| Crystal | Space group | System | Method | Remark | Result |
|---|---|---|---|---|---|
| Al3 Ni2 | P-3m1 | point defect C_{i}, C at the most stable site, with 1 Ni and 4 Al neighbors, relative to diamond | PBEsol on rescaled r²SCAN geometries | not checked against measurements | solution energy (without zero-point energy) 2.88 eV |
| diffusion of the Si self-interstitial along the (114)[1-10] symmetric tilt grain boundary in C11b WSi2 | - | - | DFT (r2SCAN) | not checked against measurements | migration barrier (along [1-10]) 0.29 eV |
| RuCl2(CO)3* → RuCl(CO)3* + Cl* on Ru(0001) | - | - | optB88-vdW//rev-vdW-DF2 | the same calculation in rev-vdW-DF2 missed its lab check; it probably has a faster way to split; further bonds break past the saddle | activation barrier from the adsorbed reactant 0.03 eV; energy of the transition state relative to the gas-phase reactant -4.71 eV |
| the gas-phase dissociative electron attachment e⁻ + MoCl3(OMe) → MoCl3 + OCH3⁻ | - | - | CCSD(T)//ωB97X-D3(BJ) | not checked against measurements | thermochemical threshold energy at 0 K 1.81 eV |
| complex-formation step [Zn(NO3)(H2O)5]⁺ + NO3⁻ → [Zn(NO3)2(H2O)4] + H2O in aqueous medium | - | ligand, in any protonation state: nitrate | DLPNO-CCSD(T)/CBS//B3LYP-D4 plus ωB97M-V/SMD solvation with no outer waters | the same calculation in ωB97M-V/SMD missed its lab check; the method's mean absolute error on like measurements is 9.5 log units | log10 of the binding constant at 25 °C 1.5 |
| clean TiN(100) | - | bis(ethylcyclopentadienyl)ruthenium adsorbed on a full inhibitor layer of aniline (bound by aniline → C6H6N* + ½ H2; 4.5 per nm²), less one molecule per cell,, surface cell area 1.78 nm² | r²SCAN+rVV10 | not checked against measurements; its electronic state is in doubt | molecular adsorption energy (negative if bound) -0.85 eV |
| gas-phase dissociation Co(CO)2(NO)(CNMe)⁺ → Co(CO)2(NO) + CNMe⁺ | - | CNMe: methyl isocyanide | ωB97M-V//ωB97X-D3(BJ) | not checked against measurements; spin-contaminated | dissociation energy at 0 K 6.13 eV |
| gas-phase reaction C6H5NH2 + SiF(OSiH3)3 → HF + Si(OSiH3)3(NHC6H5) | - | second reactant: a molecular model of a fluoride; surface modeled: silica | ωB97M-V//ωB97X-D3(BJ) | not checked against measurements | reaction enthalpy at 298 K 72.9 kJ/mol; Gibbs energy of reaction at 100 °C and 1 bar 88.1 kJ/mol; Gibbs energy of reaction at 200 °C and 1 bar 92.6 kJ/mol; Gibbs energy of reaction at 300 °C and 1 bar 97.1 kJ/mol; Gibbs energy of reaction at 400 °C and 1 bar 101.6 kJ/mol |
| orthorhombic Hf0.5Zr0.5O2 sandwiched between two TiN(111) electrodes with 5.6 extra O/nm² | - | O atom (bonded to 3 Ti at 2.17 to 2.27 Å and 2 Zr at 2.18 to 2.43 Å; 3.3 Å from the defect's centre; 1.4 Å outside the electrode's outer plane that the polarization points away from) at Cl on O's site (1.6 Å into the orthorhombic Hf0.5Zr0.5O2 from the electrode's outer plane that the polarization points away from) in a stack | r²SCAN ΔSCF | atoms' shifts narrowly missed their lab check; one small model of the interface; the oxide has a head-to-head domain wall; the oxide's binding energies are probably too high | core-level O 1s binding energy (from the Fermi level, calibrated to one measured line) 531.61 eV |
| gaseous tetrachlorooxomolybdenum (MoOCl4) | - | Mo atom (bonded to O and 4 Cl), free molecule | RPBE ΔSCF on r²SCAN+rVV10 geometries | its lab check passed, but lacked some of these elements; functionals disagree widely; less sure for a transition metal in a compound | core-level Mo 3d5/2 binding-energy shift (relative to Mo bonded to 6 C in gaseous hexacarbonylmolybdenum) 4.85 eV |
| AlN(10-10) with one NH2 on each surface Al atom and one H on each surface N atom | - | reacted HF (split into F (with no bond to the surface) and H (on N)), adsorption density 1.08 nm⁻² | r²SCAN on r²SCAN+rVV10 geometries | other products may be lower | shift of the vacuum level by the adsorbate (relative to the adsorbate-free surface) 0.39 eV |
| gas-phase reaction Ti(vinyl)Cl3 → TiHCl3 + C2H2 | - | - | ωB97M-V | - | magnitude of the transition state's imaginary frequency 110 cm-1; C-H distance in the transition state (breaking bond) 2.014 Å; Ti-C distance in the transition state (breaking bond) 2.427 Å; Ti-H distance in the transition state (forming bond) 1.655 Å |